crystal, symmetry, case, method, remark, result
Ni interstitial in a-La2Si2O7, -, "total cell charge +1, mean over cells of the lowest-energy site", DFT-r2SCAN, this method missed its lab check; a learned potential made the glass, dNN of Ni 1.85 Å
InP, F-43m, "Ni substituting for In at the In-core Lomer edge dislocation, Burgers vector 1/2⟨110⟩, line along ⟨110⟩, glide plane (001), core structure: 5/7 ring, one defect per 16.7 Å of line", DFT-r2SCAN, the crystal between the cell's cores is strongly sheared, "distance between nickel and its closest atom in the bulk, charge -1 2.32 Å; Löwdin atomic charge on Ni in the bulk (q = -1) 0.86 e; m_Hirshfeld(Ni) in the bulk, q = -1 1.29 μ_B"